Simulation summary

| Crystal | Symmetry | System | Method | Computed band gap [eV] |
|---|---|---|---|---|
| rhombohedral SrLaTeSe (11-20) | R3m, rhombohedral | 6.6 Å thin film | HSE06 hybrid DFT | 0.0 |
| orthorhombic TaNiB (001) | Cmcm, orthorhombic | 7.6 Å thin film | r2SCAN meta-GGA | 0.0 |
| orthorhombic YAu (100) | Cmcm, orthorhombic | 5.5 Å thin film | r2SCAN meta-GGA | 0.0 |
| rhombohedral RuPt (10-11) | R-3m, rhombohedral | 9.3 Å thin film | TM | 0.0 |
| tetragonal TiPtNiZn (100) | I-4m2, tetragonal | 3.8 Å thin film | DFT (PBEsol) | 0.0 |
| triclinic CsTiSeS2 | P-1, triclinic | - | HSE06 hybrid DFT | 1.7 |
| MgAl2Te4 | C2 | - | DFT (PBEsol) | 2.1 |
| Sc4Ag2HgAl | C2/m | - | HSE06 hybrid DFT | 0.0 |